Task: estimate the HSEsol result for rhombohedral AlBiO₃ (space group R3̄c) (P = 2.5 GPa).
Answer: theoretical smallest direct gap 3.630 eV

Q: What does r2SCAN meta-GGA give for cubic Cl₆Cs₃Sc (space group Fm3̄m) (lattice parameters set to Rb₃ScCl₆ values)?
A: The theoretical smallest direct gap is 4.796 eV.

Q: What does DFT (PBE) give for SnSb (space group Fm-3m) (on the lattice of SnAs)?
A: The bulk modulus is 120 GPa.

Q: What does PBE+D3(BJ) give for monoclinic ordered SnS₁.₂₅Se₀.₇₅ (space group Pm) (lattice parameters set to Mo₄S₅Se₃ values)?
A: The mean distance to the nearest neighbour is 2.447 Å and the mean distance from the Sn site to its 6 nearest neighbours is 2.732 Å.